- hydroxylated (101) face of α-cristobalite SiO2 with 4.9 OH nm⁻² present as single silanols, band of the Si-O stretch of O bonded to Mo and Si (mixed with the Si-O stretch of OH bonded to Si; Mo-O stretch of O bonded to Mo and Si; one mode per cell) at the reacting site after the step O-MoCl4* + N2H4 → O-MoCl3(NHNH2)* + HCl (earlier: MoCl5 binds at O-H and loses Cl as HCl), in-plane cell area of 1.6 nm²: rev-vdW-DF2 (remark: the product may have lower forms) mean length of the stretching bonds 1.643 Å